RPBE//rev-vdW-DF2 gives Mo(NH2)Cl_ads + H_ads → Mo(NH2)_ads + HCl_ads on Mo2N(001) (β phase, Mo/N-terminated) (remark: the program warned about an electronic state; the saddle is only one stage's, and another may be higher; DFT didn't follow the whole path) an activation barrier from the separately adsorbed reactants of 2.92 eV.

LDA gives SrTiO3 perovskite ((110) epitaxial film at a biaxial misfit strain of -1%, C2/m phase) (remark: not checked against measurements) a strain energy relative to the stress-free cell of 10.9 meV per formula unit and a mean in-plane stress (positive if tensile) of -3.3 GPa.

r2SCAN+rVV10//rev-vdW-DF2 predicts that an adlayer of CH3O on Rh(111) (1.01 nm² cell) (remark: the slab's lower magnetic state isn't used) has a mean formation energy per adsorbate (7.9 per nm², against CH4(g), H2O(g) and H2(g)) of 1.02 eV, a mean formation energy per adsorbate (8.9 per nm², against CH4(g), H2O(g) and H2(g)) of 1.16 eV and a mean formation energy per adsorbate (9.9 per nm², against CH4(g), H2O(g) and H2(g)) of 1.33 eV.

PBEsol on r2SCAN+rVV10 geometries predicts that Pmn21-HfO2 (polar orthorhombic) as a freestanding (110) slab 5 cation layers thick (Miller indices referred to a 3.4 × 5.1 × 3.8 Å cell, NH substituted for O, 2 per 47 Å² surface cell on each side) (remark: not checked against measurements) has a surface energy (mean of both faces, relative to the crystal and free NH3 and H2O at 0 K) of 1.99 J/m², an energy relative to the bulk monoclinic (P21/c) phase and free NH3 and H2O at 0 K of 693.5 meV per cation, an energy of the crystal that it was cut from relative to the bulk monoclinic (P21/c) phase of 115.1 meV per cation and an energy change from the bare film (per O replaced by NH, taking up NH3 and giving off H2O, negative if favorable) of 0.946 eV.

r²SCAN predicts that polar orthorhombic (Pca21) Hf0.5Zr0.5O2 with Ge on 9.38% of the cation sites (stress-free, one quasi-random Zr15Hf14Ge3O64 cell) (remark: not checked against measurements) has a lattice constant a of 5.318 Å, a lattice constant b of 5.009 Å and a lattice constant c of 5.062 Å.

RPBE//rev-vdW-DF2 gives C2H5/Al3Ti(110) adlayer system with Al termination (supercell area of 1.4 nm²) (remark: not checked against measurements) a mean formation energy per adsorbate (0.7 per nm², against CH4(g) and H2(g)) of 1.68 eV, a mean formation energy per adsorbate (2.9 per nm², against CH4(g) and H2(g)) of 1.69 eV, a mean formation energy per adsorbate (4.3 per nm², against CH4(g) and H2(g)) of 1.68 eV, a mean formation energy per adsorbate (5.0 per nm², against CH4(g) and H2(g)) of 1.80 eV, a mean formation energy per adsorbate (5.7 per nm², against CH4(g) and H2(g)) of 1.91 eV and a mean formation energy per adsorbate (6.4 per nm², against CH4(g) and H2(g)) of 2.02 eV.

ωB97M-V//ωB97X-D3(BJ) gives the gas-phase oxidative addition Ir(C2H4)Cp + NH3 → IrH(C2H4)(NH2)Cp (remark: this method missed its lab check on activation energies) an activation enthalpy at 298 K (from separated reactants, singlet path) of -6.6 kJ/mol.

DD-RSH-CAM predicts that Sr substituting for Ti (Sr_Ti) in rutile (titanium dioxide) (remark: a further charge may be stable) has a highest stable charge of 0.00 e and a lowest stable charge of -2 e.

PBEsol with a finer k-mesh on r2SCAN+rVV10 geometries predicts that a shorted capacitor of tetragonal (P4mm) BaTiO3 (001) between Pt(001) electrodes (16 cation planes thick, ending in TiO2 below and BaO above, fcc Pt strained to fit the film, abrupt single-domain model, polarized toward the top interface) (remark: the same calculation in HSE06 missed its lab check) has an electron barrier (interface that the polarization points away from) of 0.32 eV, an electron barrier (interface that the polarization points toward) of 0.85 eV, a hole barrier (interface that the polarization points away from) of 1.52 eV and a hole barrier (interface that the polarization points toward) of 0.99 eV.

PBEsol + Boltzmann transport with a constant relaxation time gives Hf5Sb3Zn [#193] (r2SCAN lattice parameters and atomic positions) (remark: the same calculation in r2SCAN missed its lab check on Hall coefficients for a constant mean free path) an ordinary weak-field Hall coefficient at 295 K (negative if electron-like) (field along a) of 3.20 ×10⁻¹⁰ m³/C, an ordinary weak-field Hall coefficient at 295 K (negative if electron-like) (field along c) of -12.2 ×10⁻¹⁰ m³/C and an ordinary weak-field Hall coefficient at 295 K (negative if electron-like) (averaged over directions) of -1.93 ×10⁻¹⁰ m³/C.

r2SCAN+rVV10 gives Zn-doped rocksalt Al0.67Sc0.33N with 6.25% cation substitution and charge-compensating vacancies on 2.08% of the nitrogen sites (fully relaxed, single Al29Sc16Zn3N47 SQS) (remark: this method missed its lab check) an energy relative to the wurtzite phase of 98.3 meV per formula unit.

r²SCAN gives the N-for-O substitution in amorphous In-Ga oxide with 2 In to every 1 Ga (O site with original O–In bond lengths of 2.08, 2.14, 2.15 and 2.40 Å, EF at the CBM, referenced to ½N2 and ½O2) (remark: a learned potential made the glass; not checked against measurements, and a related check on crystals missed; one site in one model) a formation energy (charge +1) of 5.88 eV and a formation energy (charge -1) of 4.44 eV.

rev-vdW-DF2 with HSE06 band edges predicts that As substituting for Ge (As_Ge) in cristobalite-like germanium diselenide [#122] (chemical potentials referenced to the elemental phases) (remark: not checked against measurements) has a formation energy with Fermi level in mid gap of 1.10 eV and a most stable charge with Fermi level in mid gap of -1 e.

r2SCAN+rVV10 predicts that tetrakis(dimethylamido)hafnium adsorbed on a full inhibitor layer of 3-hexyne (bound by hexyne → C6H9* + ½ H2; 3.2 per nm²) on bare (0001) face of ruthenium (surface cell area 1.57 nm²) (remark: not checked against measurements) has a molecular adsorption energy (negative if bound) of -0.88 eV.

ωB97X-D3(BJ) gives gaseous GaMeBr⁻ (singlet, anion of: bromo(methyl)gallium) a Ga-C distance of 2.072 Å, a Ga-Br distance of 2.577 Å and a Br-Ga-C angle of 93 degrees.

transition-state theory on RPBE//r2SCAN+rVV10 gives the reaction PH2* → PH* + H* (decomposition of an adsorbed fragment; the group's H moves to a surface As atom that is three or more bonds from its site, and its P atom bonds to a surface Ga atom that is two bonds from its site) at two bonded surface atoms (Ga-PH2 and As-H) on otherwise clean GaAs(110) surface (1.35 nm² supercell) (remark: r2SCAN+rVV10 missed its lab check on barriers) a log10 of the rate constant of crossing the barrier in s⁻¹ (400 °C) of -1.2, a log10 of the rate constant of crossing the barrier in s⁻¹ (550 °C) of 1.1 and a log10 of the rate constant of crossing the barrier in s⁻¹ (700 °C) of 2.8.